Calculations on Ca2RuIr3Si4 [P-4m2] with DFT-r2SCAN yield a cell volume per atom of 16.8 Å³/atom.
With DFT-r2SCAN, we obtain for Li5Au6Sn [Immm] a mean Bader basin volume V_Bader of Li of 3.2 Å^3, a mean Bader basin volume V_Bader of Au of 25.8 Å^3 and a mean Bader basin volume V_Bader of Sn of 18.9 Å^3.
With DFT-r2SCAN, we obtain for Ca4AuSnN2 [Amm2] an elastic constant C11 of 134 GPa, an elastic constant C12 of 20.7 GPa, an elastic constant C13 of 36.6 GPa, an elastic constant C22 of 114 GPa, an elastic constant C23 of 30.1 GPa and an elastic constant C33 of 83.7 GPa.
With DFT-r2SCAN, we obtain for Sc5Ni2Ge [I4/mcm] (remark: metallic, and in good metals electrons carry most of the heat) a bulk-to-shear modulus ratio of 3.09, a longitudinal elastic wave velocity (vl) of 5.19 km s⁻¹, a sound velocity vT (shear mode) of 2.47 km s⁻¹, a mean sound speed of 2.78 km s⁻¹, a Debye characteristic temperature of 312 K and a minimum phonon thermal conductivity of 0.80 W/(m·K).
Calculations on Bi2MgMnS4Br2 [C2/m] with r²SCAN shifted to the HSE06 gap yield a calculated optical absorption onset relative to Eg of 0.33 eV, an optical absorption edge at 10 μm⁻¹ (direct transitions only) of 3.23 eV, a coefficient of direct absorption for 589 nm light of 0.00 per μm and a η_max of an ideal 0.5 μm thick solar cell (direct transitions only) of 6.4 %.
Calculations on BaGeWO6 [P-31c] with DFT-HSE06 yield a calculated energy gap of 3.84 eV.
Calculations on TaPd2Pt4 [C2/m] with DFT-r2SCAN yield an elastic constant C11 of 339 GPa, an elastic constant C12 of 219 GPa, an elastic constant C13 of 180 GPa, an elastic constant C22 of 324 GPa, an elastic constant C23 of 220 GPa and an elastic constant C33 of 373 GPa.
Calculations on NbFe2Ru [F-43m] with DFT-r2SCAN yield a real permittivity ε′ at 633 nm of 3.1 and an imaginary relative permittivity (2nk) at 633 nm of 26.
Calculations on Sc2CoPt3Si4 [P-4m2] with DFT-r2SCAN yield a DOS at EF of 0.43 per eV per atom.
Calculations on Ni9Ge2S2 [I-4m2] with DFT-r2SCAN yield an intraband plasma frequency of 2.70 eV, a √⟨v_F²⟩ of 2.44 ×10⁵ m/s, a resistivity–mean free path product (ρλ) of 17.7 ×10⁻¹⁶ Ω m², a minimum plasma frequency of 1.44 eV, a maximum plasma frequency of 3.15 eV and a figure of merit ρλ along the optimal transport axis of 13.3 ×10⁻¹⁶ Ω m².
With r²SCAN+rVV10, we obtain for InSnSb [P63mc] a ρλ along the worst axis of 19.0 ×10⁻¹⁶ Ω m².
Calculations on VP2O7 [C2/c] with r²SCAN+U yield a mean Bader basin volume V_Bader of V of 7.6 Å^3, a mean Bader basin volume V_Bader of P of 2.8 Å^3 and a mean Bader basin volume V_Bader of O of 15.4 Å^3.
With r²SCAN+U, we obtain for CrTa2O5N [Cm] an n-type DOS effective mass of 1.5 m_e, an effective conduction band density of states (300 K) of 4.7e+19 per cm³, a CB1–CB2 separation within the CBM spin channel of 0.17 eV, a hole mass of 6.2 m_e, a density-of-states mass md* for holes of 6.5 m_e and an effective DOS Nv (T = 300 K) of 4.2e+20 per cm³.
With DFT-r2SCAN, we obtain for YZn10Ga2 [Fmmm] a formation energy of -0.16 eV atom⁻¹.
Calculations on Hf2Te3 [R-3] with r²SCAN+rVV10 yield a shear modulus of elasticity of 40.3 GPa, a Young's modulus (Y) of 99.4 GPa, a Poisson's ratio of 0.23, a crystal density of 8.91 g/cc, a bulk modulus (K) of 61.8 GPa and a universal anisotropic index of 0.52.
Calculations on Ba3Ac2UAs6 [C2/m] with r²SCAN+rVV10 yield an n-type DOS effective mass of 14 m_e, an effective conduction band density of states (300 K) of 1.4e+21 per cm³, a spacing of the two lowest CBs of 0.13 eV, a hole mass of 1.6 m_e, a density-of-states mass md* for holes of 4.3 m_e and an effective DOS Nv (T = 300 K) of 2.3e+20 per cm³.
Calculations on NbTe2 [P63/mmc] with r²SCAN+rVV10 yield a ρλ along the worst axis of 134 ×10⁻¹⁶ Ω m².
Calculations on Cs2VI5 [Fmm2] with r²SCAN+U+rVV10 shifted to the HSE06 gap yield a calculated optical absorption onset relative to Eg of 0.37 eV, an optical absorption edge at 10 μm⁻¹ (direct transitions only) of 2.83 eV, a coefficient of direct absorption for 589 nm light of 0.085 per μm and a η_max of an ideal 0.5 μm thick solar cell (direct transitions only) of 14.6 %.
Calculations on CsRbMnBr4 [P21/m] with r²SCAN+U+rVV10 yield a calculated minimum direct band gap of 4.07 eV.
With r²SCAN+U, we obtain for ZnMo2O4 [P-1] a nearest-neighbour bond length d(Zn–O) of 1.93 angstrom and a nearest-neighbour bond length d(Mo–O) of 1.94 angstrom.
With DFT-r2SCAN, we obtain for Hf3Zr3CuSb2 [P-62m] a density of states at the Fermi level with spin-orbit coupling of 0.63 per eV per atom.
Calculations on Ba2PtGaN [P21/m] with r²SCAN+rVV10 yield an imaginary part of the dielectric constant due to interband transitions at 0.5 eV of 14, an imaginary part of the dielectric constant due to interband transitions at 0.75 eV of 9.2, an imaginary part of the dielectric constant due to interband transitions at 1 eV of 7.8, an imaginary part of the dielectric constant due to interband transitions at 1.25 eV of 6.6, an imaginary part of the dielectric constant due to interband transitions at 1.5 eV of 5.2 and an imaginary part of the dielectric constant due to interband transitions at 2 eV of 5.3.
With DFT-r2SCAN, we obtain for gallium tantalate [I41md] an n-type DOS effective mass of 1.0 m_e, an effective conduction band density of states (300 K) of 2.7e+19 per cm³, a spacing of the two lowest CBs of 0.89 eV, a hole mass of 1.9 m_e, a density-of-states mass md* for holes of 1.9 m_e and an effective DOS Nv (T = 300 K) of 6.7e+19 per cm³.
Calculations on Zr3Co2Zn9 [Immm] with DFT-r2SCAN yield a Vzz(Co) of -2.21 ×10²¹ V/m², a cobalt electric field gradient (EFG) asymmetry parameter of 0.95, an absolute value of eQV_zz/h at the cobalt nucleus of 22.5 MHz and a highest ν_NQR(Co) of 4.35 MHz.